LDA predicts that GaScAl$_{2}$O$_{6}$ (R3, No. 146) (-2.25% biaxial strain parallel to (0001)) (remark: doubtful) has a direction-averaged hole mass m$_{h}$ (harmonic mean) of 1.590 m_0.
GFN1-xTB (tight binding) predicts that NbWS$_{4}$ (Cm, No. 8) (-1.2% biaxial strain parallel to (100)) has a N(E) within ~0.2 eV of E$_{F}$ of 0.671 states/eV per atom, a strain energy of 2.659 meV atom⁻¹ and a mean biaxial stress (tension positive) of -2.407 GPa.
LDA predicts that ordered Ta$_{3.5}$Nb$_{0.5}$CN (Pm, No. 6) (-3.6% biaxial strain parallel to (010)) has a N(E) within ~0.4 eV of E$_{F}$ of 0.354 states/eV per atom.
rigid-ion Morse (force field) predicts that GeTiO$_{4}$ (P$\bar{3}$m1, No. 164) (ordered, space group P$\bar{3}$m1, 25% unlike pairs) has an average volume per atom of 22 A^3/atom.
PBEsol predicts that ordered Hg$_{0.5}$Zn$_{0.5}$Se$_{0.5}$Te$_{0.5}$ (P3m1, No. 156) (+3% biaxial strain parallel to (11$\bar{2}$0)) has a (11$\bar{2}$0) out-of-plane strain of -2.598 %.
r²SCAN+D3(BJ) gives ordered InSe$_{0.25}$S$_{0.75}$ (P$\bar{3}$m1, No. 164) (-1% biaxial strain parallel to (0001)) a (0001) out-of-plane strain of 0.689 %.
GFN1-xTB (tight binding) gives ordered InP$_{0.5}$As$_{0.5}$ (P3m1, No. 156) a lowest optical phonon frequency at Γ (imaginary shown as negative) of 31.02 cm⁻¹.
HSE06@PBE predicts that Cs3Ta2NbO9 (P-3m1) has a computed energy band gap of 3.3 eV.
PBEsol predicts that CuAlSn (I4mm, No. 107) has a density of 6.565 g/cm^3, a mean NN distance of 2.682 angstrom, a lattice constant a of 3.013 angstrom, a cell length c of 11.66 angstrom and an average Al-site bond length (13 nearest neighbors) of 2.970 angstrom.
SCAN gives HfWO$_{5}$ (C2, No. 5) (+1.2% biaxial strain parallel to (100)) (remark: doubtful) a direction-averaged hole mass m$_{h}$ (harmonic mean) of 3.226 m_0.
optB88-vdW predicts that trigonal Te (remark: doubtful: the gap is so narrow that the bands may be crossed or inverted) has a computed energy band gap of 0.1 eV. In the lab, it shows a band gap of 0.33 eV (298 K).
GFN1-xTB (tight binding) gives brookite (TiO$_{2}$) (+3% (100) biaxial strain, out-of-plane dimension fixed) a strain energy of 15.72 meV atom⁻¹ and a mean biaxial stress (tension positive) of 8.049 GPa.